Simulation summary

At the GGA-PBEsol level, rock salt Zn0.67Mg0.33O with S on 2.08% of the anion sites (relaxed lattice parameters and positions (zero stress), one Zn$_{32}$Mg$_{16}$O$_{47}$S SQS, no configurational averaging) (remark: not checked against measurements) shows a lattice constant a of 4.268 Å.